Simulation summary

compound, space group, system, method, result
4H-germanium(0001), -, 6.6 Å layer with hydrogen surface passivation, DFT-PBE, ionisation energy 4.49 eV
In2PAs, R-3m, -, PET-OMat-S (machine-learned potential), arithmetic mean of the Voigt and Reuss shear moduli 27.82 GPa; Hill-averaged Young's modulus 72.23 GPa; elastic stiffness constant C11 96.58 GPa; elastic stiffness constant C12 37.56 GPa; elastic stiffness constant C13 45.17 GPa; elastic stiffness constant C33 87.62 GPa